optB88-vdW//rev-vdW-DF2 run on dissociation step *RuO(CH3)F3 → *RuOF3 + *CH3 on the (0001) facet of Ru (remark: this method puts whole depositions too far uphill) finished: surface reaction energy ΔE, each adsorbate in its own cell = -0.46 eV
RPBE//rev-vdW-DF2 run on reaction Mo((CH3)3CN)2(CH3NCH2)(N(CH3)2)* → Mo((CH3)3CN)2(N(CH3)2)* + CH3NCH2* on Mo(110) (remark: this method puts whole depositions too far uphill) finished: surface reaction energy ΔE, each adsorbate in its own cell = -0.71 eV